Computed values

TASK gives Al2CO (R-3m, no. 166) a computed maximum gap around the Fermi energy of 2.228 eV and a computed E_gap (HOMO-LUMO) of 2.228 eV.